{"formula": "ordered Ga0.5Al0.5P", "sg": "I-42d, No. 122", "case": "Mg substitutional on Ga, in the growth that favours it most", "xc": "r²SCAN with HSE06 band edges", "formation energy with Fermi level in mid gap [eV]": 0.56}
{"formula": "Sb2TeSe2", "sg": "R3m", "case": "F on Te's site, in the growth that favours it most", "xc": "r²SCAN+rVV10 with HSE06 band edges", "formation energy with Fermi level in mid gap [eV]": 1.21}
{"formula": "HgGa4Sb4Te", "sg": "R3m, No. 160", "case": "La substitutional on Hg, in the growth that favours it most", "xc": "r²SCAN+rVV10 with HSE06 band edges", "formation energy with Fermi level in mid gap [eV]": 1.84}
{"formula": "ordered ZnTe0.8S0.2", "sg": "Imm2, No. 44", "case": "antisite Te on the S sublattice, in the growth that favours it most", "xc": "r²SCAN+rVV10 with HSE06 band edges", "remark": "Its formation energy is below zero at every Fermi level, so either the crystal takes up this defect in bulk, or a competing phase that would limit it isn't listed", "formation energy with Fermi level in mid gap [eV]": -0.24}